Calculated properties

Calculations on TiCl₄ on the mixed silicon/titanium-terminated Ti₅Si₃ (0001) surface with rev-vdW-DF2 (remark: the program warned about an electronic state) yield a d_min(Ti–Si), adsorbate Ti to surface Si of 2.56 Å, a shortest adsorbate-surface Ti-Ti bond length of 3.31 Å, a d_min(Cl–Ti), adsorbate Cl to surface Ti of 2.39 Å and a max. Ti-Cl bond length (adsorbate) of 2.41 Å.